First-principles data

With r2SCAN, we obtain for Ba2Zn3Ga4Ge [P-4m2] a calculated band gap of 0.00 eV.
Calculations on CoRh4Ir5 [P4/mmm] with r2SCAN yield a states at the Fermi level per eV per atom of its element (Co 3d) of 1.09, a states at the Fermi level per eV per atom of its element (Rh 4d) of 1.02 and a states at the Fermi level per eV per atom of its element (Ir 5d) of 1.01.
With r2SCAN, we obtain for Ag6InAl [P4/mmm] an electrons per atom (filled shells, Al 3p) of 2.6 and a band centre from the Fermi level (filled shells, Al 3p) of -3.48 eV.
Calculations on CuPtSe4 [P2/m] with r2SCAN yield a bulk modulus of 37 GPa.
With r2SCAN, we obtain for CaYZn3 [Cmcm] a mean Bader charge (Ca) of 1.28 e, a mean Bader charge (Y) of 1.65 e and a mean Bader charge (Zn) of -0.98 e.
Calculations on NaCuZr2F11 [P-1] with r2SCAN+U yield a volume of 14.0 Å³/atom.
Calculations on Pd6Au5As [Immm] with r2SCAN yield a states at the Fermi level of 0.28 per eV per atom.
With r2SCAN, we obtain for HfTiNiIr [F-43m] a states at Fermi level with spin-orbit coupling of 0.91 per eV per atom and a cohesive energy with spin-orbit coupling of 6.08 eV/atom.
With r2SCAN, we obtain for Zr4Co3Rh [Pm] a shear modulus of 44.1 GPa, a Young's modulus of 119 GPa, a Poisson ratio of 0.35, a density of 8.00 g/cm³, a hydrostatic bulk modulus of 129 GPa and a universal anisotropy index of 0.73.
With r2SCAN, we obtain for Ca5InAl2 [I4/mcm] a states at the Fermi level per eV per atom of its element (Ca 3d) of 0.36, a states at the Fermi level per eV per atom of its element (In 5s) of 0.008, a states at the Fermi level per eV per atom of its element (In 5p) of 0.57 and a states at the Fermi level per eV per atom of its element (Al 3p) of 0.81.
With r2SCAN, we obtain for Ca2Pt7AlSi3 [I-4m2] a mean Bader charge (Ca) of 1.44 e, a mean Bader charge (Pt) of -1.23 e, a mean Bader charge (Al) of 2.03 e and a mean Bader charge (Si) of 1.23 e.
With r2SCAN, we obtain for Zr2GaN [R3m] a colour CIELAB (L*) of 76, a colour CIELAB (a*) of -1, a colour CIELAB (b*) of 1 and a colour CIELAB (C*) of 1.
Calculations on La4ZnAl2 [R-3m] with r2SCAN yield an absorption of a small sphere in water (400 to 700 nm) of 16 μm²/μm³ and an absorption of a small sphere in water (700 to 1350 nm) of 4.7 μm²/μm³.
With r2SCAN, we obtain for MgAg5 [R32] an interband ε2 (0.5 eV) of 34, an interband ε2 (0.75 eV) of 14, an interband ε2 (1 eV) of 17, an interband ε2 (1.25 eV) of 20, an interband ε2 (1.5 eV) of 13 and an interband ε2 (2 eV) of 3.6.
With r2SCAN, we obtain for V4BC2 [Cmcm] a bulk modulus of 274 GPa.
With r2SCAN, we obtain for LaBi2O6 [P-31m] a nearest neighbours (Bi–O) of 2.17 Å and a nearest neighbours (La–O) of 2.48 Å.
With r2SCAN, we obtain for MgFe2Al9 [P6/mmm] a states at the Fermi level per eV per atom of its element (Fe 3d) of 0.63 and a states at the Fermi level per eV per atom of its element (Al 3p) of 0.15.
With r2SCAN+rVV10, we obtain for Na3USn2Se6 [C2/m] a hole mass (along a) of 0.60 m_e, a hole mass (along b) of 0.63 m_e and a hole mass (normal to the ab plane) of 12 m_e.
With r2SCAN, we obtain for CaPdIO6 [P-31c] a field gradient Vzz (Ca) of -1.28 ×10²¹ V/m², a field gradient's asymmetry (Ca) of 0.51, a quadrupole coupling size (Ca) of 1.26 MHz, a highest NQR line (Ca) of 0.263 MHz, a field gradient Vzz (I) of -3.03 ×10²¹ V/m² and a field gradient's asymmetry (I) of 0.87.
Calculations on Mg3Si2O5(OH)4 [P63cm] with HSE06 yield a calculated band gap of 6.28 eV.
Calculations on Sc2CoPdGa4 [Amm2] with r2SCAN yield an elastic constant (C44) of 29.7 GPa, an elastic constant (C55) of 70.6 GPa and an elastic constant (C66) of 90.3 GPa.
Calculations on SrHfTeO6 [P-31c] with r2SCAN yield a hole mass (in the ab plane) of 3.9 m_e and a hole mass (along c) of 6.6 m_e.
With r2SCAN+rVV10, we obtain for Tl2AgLuCl6 [P-1] a nearest neighbours (Lu–Cl) of 2.56 Å, a nearest neighbours (Ag–Cl) of 2.66 Å and a nearest neighbours (Tl–Cl) of 3.20 Å.
With r2SCAN, we obtain for La3Au2Ge4 [C2/m] a permittivity at 633 nm (ε1) of 2.5 and a permittivity at 633 nm (ε2) of 17.